DFT results

HgCdSTe (space group R3m, rhombohedral) was studied in PET-OMAD-S (machine-learned potential), where its elastic tensor component C44 equals 9.47 GPa, its isotropic Poisson ratio (VRH) equals 0.373, its polycrystalline longitudinal sound velocity equals 3.078 km s⁻¹, its vt (polycrystal) equals 1.384 km s⁻¹ and its θD^el equals 150.2 K. Within DFT (r2SCAN), AlGa2As2Sb (space group P3m1, trigonal) ([11-20] axis strained by +1.5%, remaining dimensions unchanged) (remark: without LO-TO splitting) is found to have a top zone-centre optical mode of 332 cm^-1.